Calculated properties

tetragonal BaSnSb₂ (100) surface in I4/mcm, top layer Sb, then BaSn by r2SCAN+rVV10 -> surface energy 0.59 J/m2
orthorhombic K₂OsCOBr₅ (001) surface in Pnma, top layer O, then Br, C, Br, Br and 2 K by r2SCAN+rVV10 -> surface energy 0.19 J/m2
orthorhombic CuInS₂ (110) surface in Pna2₁, top layer CuS, then S by DFT-r2SCAN -> surface energy 0.63 J/m2
rhombohedral CsTbS₂ (101̄1) surface in R3̄m, top layer half a plane of Cs, then S by r2SCAN+rVV10 -> surface energy 0.62 J/m2
monoclinic NaSrBO₃ (100) surface in P2₁/c, top layer O, then O and NaSrB by DFT-r2SCAN -> surface energy 0.73 J/m2
Ba3Hf2O7 in I4/mmm, (112) surface, ending in Ba (out of BaO) over O (out of BaO) and 2 O by DFT-r2SCAN -> surface energy 1.48 J/m2
RbVP2S7 in C2, (10-1) surface, ending in P over S by r2SCAN+rVV10 -> surface energy 0.49 J/m2
orthorhombic HfS₃ (010) surface in Cmcm, top layer 2 S, then Hf by r2SCAN+rVV10 -> surface energy 0.15 J/m2
Mo3Te4 in R-3, (10-11) surface, ending in Te over Te and Mo by DFT-r2SCAN -> surface energy 0.27 J/m2
rhombohedral Ti₈C₅ (0001) surface in R3̄m, top layer half a plane of C, then 4 Ti by DFT-r2SCAN -> surface energy 2.57 J/m2
211 MAX phase Cr₂AlC (101̄0) surface, top layer Al (out of Cr₂Al), then 2 Cr (out of Cr₂Al), 2 C, Cr₂Al, Cr₂Al and 2 C by DFT-r2SCAN -> surface energy 1.99 J/m2
Ga3AlO6 in R-3, (01-12) surface, ending in 2 O over GaAl, 2 O and 2 Ga by DFT-r2SCAN -> surface energy 1.78 J/m2
rhombohedral RbGdSe₂ (101̄1) surface in R3̄m, top layer half a plane of Rb, then Se by r2SCAN+rVV10 -> surface energy 0.62 J/m2
orthorhombic RuGa₂ (111) surface in Fddd, top layer Ga, then Ga and Ru by DFT-r2SCAN -> surface energy 1.71 J/m2
orthorhombic Dy₂RuB₆ (041) surface in Pbam, top layer B, then 2 B by DFT-r2SCAN -> surface energy 2.36 J/m2
Tl4Si5O12 in C2/c, (11-1) surface, ending in O over O and 2 O by DFT-r2SCAN -> surface energy 0.69 J/m2